Calculations on LiAu2Si (space group Fm-3m) with WC yield a ΔH_f of -0.34 eV atom⁻¹.
With hybrid DFT (HSE06), we obtain for MnIrCu2 (space group I4/mmm) a ΔH_f of -0.04 eV atom⁻¹.
Calculations on tetragonal WNbSi4 (space group P4/nmm, No. 129) with hybrid DFT (HSE06) yield a ΔH_f of -0.44 eV atom⁻¹.
With r²SCAN+D3(BJ), we obtain for hexagonal Na3Ba3P2Sb (space group P-62m, No. 189) a ΔH_f of -1.01 eV atom⁻¹.